Simulation summary

* Ir(Me-amd)(CO)2 adsorbed on Ir(111) precovered with 7.4 Si per nm², 1.61 nm² cell, Me-amd: N,N'-dimethylacetamidinate: rev-vdW-DF2 (remark: this method missed its lab check on clean surfaces; the surface itself rearranges; it binds differently on the clean surface) coverage-induced change in adsorption energy from the clean surface (positive if weaker) 0.37 eV
* amorphous indium-zinc oxide (5:1 In:Zn), O atom (neighbours In at 2.10 Å (which has 5 O), In at 2.14 Å (5 O), In at 2.19 Å (5 O); 3.18 Å from the defect) at an O vacancy (charge +2; the missing O was bonded to 3 In; nearest metals In at 2.3 Å, In at 2.5 Å, In at 3.2 Å, In at 3.6 Å and In at 3.7 Å): r2SCAN with a full core hole (remark: such values missed their lab check; a learned potential made the glass; includes a lasting rearrangement of the glass) O K-edge XAS onset shift vs. the same atom in the defect-free structure -0.64 eV, E_centroid(with defect) − E_centroid(without defect) for the same atom's O K-edge absorption 0.36 eV
* wurtzite gallium nitride, substitutional As impurity at the N site next to a Ga monovacancy, charge state -3: DFT-r2SCAN (remark: such values missed their lab check) N 1s binding-energy shift from the defect-free crystal in the initial-state approximation (average of 2 atoms 2.5 Å from the defect center) -2.52 eV, N 1s EB(defective) − EB(pristine) in the initial-state picture for an atom 2.6 Å from the defect centre -2.51 eV
* amorphous gallium-zinc oxide (5:1 Ga:Zn), Ga atom (neighbours O at 1.80, 1.81, 1.84 and 1.89 Å; nearest metal Ga at 3.13 Å; 2.36 Å from the defect) at interstitial H (charge +1; as a hydroxyl; nearest metals Ga at 2.4 Å, Zn at 2.5 Å, Zn at 2.5 Å, Ga at 2.6 Å and Ga at 2.8 Å): HSE06 ΔSCF on r2SCAN geometries (remark: not checked against measurements; a learned potential made the glass; without the cell's charged background, about 0.2 eV higher per unit of positive charge) Ga 2p chemical shift in binding energy, referenced to the average of all Ga sites in the defect-free film -0.16 eV
* zinc-blende InAs in F-43m, Cd on In's site, charge -1: DFT-PBEsol interatomic separation r(Cd-As) for the 4 As atoms closest to Cd 2.62 angstrom
* ferroelectric orthorhombic hafnium oxide, substitutional Zr impurity at the Hf site next to an O monovacancy, charge -1, spin 1/2, on the O site with 4 Hf at a mean 2.18 Å, about C1 symmetry, nucleus: Zr with 6 O at 2.10 to 2.42 Å, part of the defect and with the most spin: PBEsol on HSE06 geometries (remark: not checked against measurements; the electron may be partly the host's own; the sign means little, as η is near 1) quadrupole interaction constant eQV_zz/h for zirconium-91 17.1 MHz
* a Si dangling bond (backed by two C and one O) near the interface of SiO2 on 3C-SiC(001), 0.8 Å into the 3C-SiC from interface 1, total charge 0, reaction: Si• + H2 → Si-H + H: r2SCAN+rVV10 (remark: one path at one site in one model; the products have a lower arrangement; the same calculation in HSE06 missed its lab check) final-state energy on the reaction path, measured from the unreacted neutral dangling bond and isolated H2 1.36 eV
* zinc-blende cadmium telluride in F-43m, #216, substitutional P impurity at the Te site next to a Te monovacancy, charge +1, Cs symmetry, local vibrational mode: the 3rd highest of 4 found about its light atoms, mainly a stretch of Cd-P: PBEsol at r2SCAN's lattice harmonic vibrational frequency (64-site supercell, single k-point) 271 cm-1
* the gas-phase ligand exchange ReF6 + Al(C2H5)3 → Re(C2H5)F5 + Al(C2H5)2F: transition-state theory with Eckart tunneling on PBE0-D3(BJ)//ωB97X-D3(BJ) (remark: not checked against measurements; strong spin-orbit coupling is left out) common logarithm of the high-pressure limiting rate coefficient in cm³ molecule⁻¹ s⁻¹ at 100 °C -17.3, common logarithm of the high-pressure limiting rate coefficient in cm³ molecule⁻¹ s⁻¹ at 200 °C -17.0, common logarithm of the high-pressure limiting rate coefficient in cm³ molecule⁻¹ s⁻¹ at 300 °C -16.7, common logarithm of the high-pressure limiting rate coefficient in cm³ molecule⁻¹ s⁻¹ at 400 °C -16.5
* transition state in the aqueous cleavage of the Si-Si bond of SiH(SiH3)2-SiH3 (a cluster model of silicon) by water, 1 further explicit water, in pure water, direct path with no adduct; at this point: Si-O forms, Si-Si breaks and H transfer: B3LYP-D4/C-PCM (remark: a structure keeps a stray imaginary mode) Si–Si(leaving group) distance 3.157 angstrom, absolute value of the imaginary frequency 131 cm-1, internuclear distance of the nascent Si–O bond 1.780 angstrom, entering group–reaction centre–leaving group angle 75 °
* magnesium oxide (MgO) in Fm-3m, #225, substitutional Na impurity at the Mg site next to a substitutional Sc impurity at the Mg site, charge 0, atom: Sc with 6 O at 2.08 to 2.13 Å, part of the defect: DFT-r2SCAN ground-state q_Bader(Sc) 2.02 e
* amorphous 2:1:2 indium-gallium-zinc oxide, O atom (neighbours Zn at 2.00 Å (which has 4 O), Zn at 2.08 Å (6 O), In at 2.11 Å (5 O), In at 2.16 Å (5 O); 2.46 Å from the defect) at an O vacancy (charge +2; the missing O was bonded to 2 In and 1 Zn; nearest metals In at 2.3 Å, Zn at 2.6 Å, Zn at 2.8 Å, In at 2.9 Å and Zn at 3.2 Å): r2SCAN ΔSCF (remark: not checked against measurements; a learned potential made the glass; without the cell's charged background, about 0.2 eV higher per unit of positive charge) O 1s chemical shift in binding energy, referenced to the average of all O sites in the defect-free film 0.22 eV
* initially bare CoSi2(111), ending in a Si-Co-Si trilayer, after adsorbing 12.8 S per nm², removal of one surface atom as Co(g), 1.10 nm² cell: RPBE//r2SCAN+rVV10 (remark: not checked against measurements; a rebuilt layer, which a real surface needn't reach; an upper bound) E_rem, lowest value among the sites found, any ligands sourced from the surface 5.50 eV
* amorphous phase of InGaZnO4 (3 K/ps quench), O atom (bonded to 1 In, 2 Ga and 1 Zn; 2.59 Å from the defect) at an O vacancy holding one H (charge -1; as H on metal; the missing O was bonded to 2 Ga and 2 Zn; nearest metals Ga at 1.6 Å, Zn at 1.7 Å, Zn at 2.0 Å, Ga at 2.5 Å and Zn at 3.4 Å): DFT-r2SCAN (remark: not checked against measurements; a learned potential made the glass; it may ionize in a larger cell; metals trap two of the electrons, and in HSE06 such forms are almost never as stable as charge +1; without the cell's charged background, about 0.2 eV higher per unit of positive charge; with the core hole its sign may differ) initial-state O 1s core-level shift (CLS) from the mean O binding energy in the defect-free film 0.23 eV, defect-induced initial-state shift in the O 1s binding energy of the same atom 0.21 eV
* AlN(10-10), with one OH on each top Al and one H on each top N, band of the bend of NH bonded to three Al (the higher in wavenumber of 2 such; one mode per cell) at the reacting site before the step O-H* + HfCl4 → O-HfCl3* + HCl, 0.9 nm² cell: DFT-PBEsol (remark: not checked against measurements) IR intensity per cell with the field normal to the surface 0.0 km/mol
* perovskite-type SrZrO3 co-doped on the Zr sublattice with 1 Mg and 2 Nb per 8 formula units, lowest-energy configuration found, zero stress, SG P-1, pseudocubic a ≤ b ≤ c, single-domain, 0 K, strain held fixed: r2SCAN+rVV10 with PBEsol's Born charges and ε∞ (remark: not checked against measurements) secant permittivity along a between ±1 MV/cm 45.4, ΔPa at E = 1 MV/cm 3.93 μC/cm², stored energy density ∫E dP from 0 to 1 MV/cm along a 1.95 J/cm³
* ruthenium (Ru) in P63/mmc, #194, fully relaxed (0001)[2-1-10] shear deformation: DFT-r2SCAN minimum phonon frequency over q-points commensurate with a small supercell at a shear strain of 7% (excluding acoustic modes at Γ, imaginary given as negative) 2.74 THz
* titanium silicon carbide (Ti3SiC2) in P63/mmc, #194, Rh diffusion via vacancies, replacing silicon, with a silicon-site vacancy as its partner: DFT-r2SCAN rhodium Bader net charge in the minimum-energy state -1.27 e, magnetic moment of Rh in the lowest-energy state 0 μ_B, relaxation volume in the lowest-energy state 5.8 Å3, minimum Rh-Si distance in the ground state 2.66 angstrom, minimum Rh-Ti distance in the ground state 2.75 angstrom
* A-lanthanum oxide, substitutional Bi impurity at the La site, overall spin moment 0 μB when the defect charge is +2, 1 μB when it is +1: DD-r2SCAN (remark: one charge is never the lowest (negative U); such values missed their lab check) E_rel (q = +2, from the q = +1 geometry) 2.01 eV, E_rel (q = +1, from the q = +2 geometry) 1.70 eV
* In2O3 (Ia-3) with B on 6.25% of the In sites (1.9×10²¹ cm⁻³), periodic array of neutral dopants, site beside 6 O, at the undoped r2SCAN lattice, site symmetry 1, no spin-orbit coupling: TASK on r2SCAN geometries (remark: not checked against measurements; another form is close in energy, and other methods may prefer it) shift of the lowest VBM sublevel (doped − undoped) -0.016 eV, spectral weight of the lowest VBM-derived level 16 %, doping-induced shift of the second-lowest VBM-derived level 0.084 eV, SW of the 2nd-lowest VBM sublevel 36 %, doping shift of the third-lowest level of the split valence-band edge 0.326 eV, spectral weight of the third-lowest VBM-derived level 8 %
* gas-phase ligand-exchange TS for B(CH2CH3)(CH3)2 + Zn(C2H5)2 → B(CH2CH3)2(CH3) + Zn(C2H5)(CH3), step 1 of the 2-step path with 2S+1 = 1: ωB97X-D3(BJ) length of the B–C bond that is cleaved in the reaction 1.63 angstrom, B-C Mayer bond order (bond broken by the reaction) 1.16, length of the Zn–C bond that is cleaved in the reaction 2.03 angstrom, Zn-C Mayer bond order (bond broken by the reaction) 0.76, d(B–C) for the bond formed by the reaction 2.23 angstrom, Mayer bond order (MBO) of the B–C bond created during the reaction 0.31
* amorphous 3:1:2 indium-gallium-zinc oxide, O atom (bonded to 3 In and 1 Ga; 2.83 Å from the defect) at an O vacancy holding two H (charge 0; as two H on metals; the missing O was bonded to 1 In and 2 Zn; nearest metals Zn at 2.0 Å, In at 2.0 Å, Zn at 2.3 Å, In at 3.2 Å and Ga at 3.5 Å): LAK on r2SCAN geometries (remark: such values missed their lab check; a learned potential made the glass) electric quadrupole coupling constant C_Q of the O-17 nucleus 2.80 MHz
* single antimony adatom at the B-type step edge, with its triangular microfacet, on aluminum (111): transition-state theory on r2SCAN+rVV10 (remark: this method missed its lab check on barriers) terrace diffusion hop rate per path at 25 °C 9.7e+08 s⁻¹, terrace diffusion hop rate per path at 100 °C 4.5e+09 s⁻¹, terrace diffusion hop rate per path at 250 °C 2.6e+10 s⁻¹, terrace diffusion hop rate per path at 400 °C 6.9e+10 s⁻¹
* P migration at Mo(110) (toward the bulk), 1.8 × 10¹⁴ P atoms/cm², from the preferred adsorption site to the preferred site up to 2.15 Å below the surface: BEEF-vdW + harmonic transition-state theory on rescaled rev-vdW-DF2 geometries and vibrations (remark: not checked against measurements; the saddle leads to a state with a displaced host atom) lg(k/s⁻¹) at 200 °C -55.2, lg(k/s⁻¹) at 300 °C -43.4, lg(k/s⁻¹) at 400 °C -35.0
* polar orthorhombic (Pca21) ZrO2 with Al on 3.12% of the cation sites and V on 3.12% of the cation sites, at zero stress, single quasirandom Zr30AlVO64 supercell without domain walls, tensor axes: 1 long axis, 3 along P (P = 0 in fluorite): DFT-HSE06 (remark: not checked against measurements) elastic modulus C11 274 GPa, elastic modulus C22 381 GPa, elastic modulus C33 385 GPa, elastic modulus C23 128 GPa, elastic modulus C13 79 GPa, elastic modulus C12 109 GPa
* amorphous In-Ga-Zn oxide (In:Ga:Zn = 1:1:4), hydroxyl's H at interstitial H (charge +1): DFT-r2SCAN (remark: such values missed their lab check, which had only other elements; a learned potential made the glass; most sites include a lasting rearrangement of the glass) ⟨abs(C_Q)⟩ of ²H over 5 sites whose O is bonded to 3 Zn 0.239 MHz
* an O vacancy with added 2 H near the interface of amorphous HfO2 on amorphous SiO2 (model 2), 0.3 Å into the amorphous HfO2 from interface 1: DFT-r2SCAN (remark: one site in one model; a metastable level in HSE06; includes a wider rearrangement of the stack; its depth differs with its charge; the same calculation in HSE06 missed its lab check) defect level (+2/+1) above EV of a-HfO2 3.71 eV
* the reaction CCHCHCC* → CHCHC* + C2* on Al/Cu-terminated η2-CuAl(001) (axes b < c < a): r2SCAN+rVV10//rev-vdW-DF2 (remark: the same calculation in rev-vdW-DF2 missed its lab check) activation barrier relative to the adsorbed reactant 1.72 eV
* hydroxyl-covered β-Ga2O3(010) surface bearing 5.8 terminal and 5.8 bridging OH groups nm⁻², reaction O-H* + Ga(NEt2)3 → O-Ga(NEt2)2* + HNEt2 (first ligand exchange), surface supercell of 1.37 nm²: r2SCAN+rVV10 (remark: not checked against measurements) ΔE_ads before reaction (negative if bound) -1.84 eV, best-site reaction energy including product desorption, from separated reactants to separated products (best of the sites found) -1.90 eV, ΔE_rxn from the separated reactants to the adsorbed products, prior to desorption -1.74 eV
* bare a-Al2O3, Cl atom (bonded to B) of intact adsorbed BCl3, surface concentration Γ = 0.90 nm⁻²: r2SCAN ΔSCF on r2SCAN+rVV10 geometries (remark: not checked against measurements; one small patch, and a learned potential made the glass; at best metastable, as a reacted form is lower; a bond of the surface opens) Cl 2p3/2 core-electron binding energy shift (ΔCEBE) relative to Cl bound to B in an isolated BCl3 molecule -1.69 eV, Cl 2p3/2 BE shift, initial-state part (reference: Cl bonded to B in gas-phase BCl3) -0.78 eV, final-state contribution to the Cl 2p3/2 core-level shift relative to Cl bonded to B in gas-phase BCl3 -0.91 eV
* gas-phase conversion of InClI2 to InI3 via protonolysis by HI with release of HCl: PBE0-D3(BJ)//ωB97X-D3(BJ) (remark: the same calculation in ωB97M-V missed its lab check on activation energies) activation enthalpy at 298 K relative to the separated reactants on the singlet surface -27.2 kJ/mol
* elementary step Si2H6* → SiH3SiH2* + H* on the Si termination of NbSi2(10-12) at 9.1 nm⁻² Cl precoverage, A = 1.53 nm²: harmonic transition-state theory on RPBE//rev-vdW-DF2 (remark: the surface itself rearranges; the layer rearranges into a lower form than its reference; an adsorbed state may be short-lived; it may split as it lands; the layer has a lower arrangement that the search missed; counts from the reactant's rearranged layer; the top may be too high, as its layer is in a higher form than the reactant's; the search may have missed a lower arrangement of the layer; may include a further rebuilding of the surface; the barrier may be far too high, as the top wasn't joined to the reactant; getting through the layer probably has a higher barrier; no saddle, as the path falls straight to the products; the reactant is unbound in this method, so this means little) log10 of the forward rate constant in s⁻¹ at 200 °C -8.2, log10 of the forward rate constant in s⁻¹ at 300 °C -5.0, log10 of the forward rate constant in s⁻¹ at 400 °C -2.7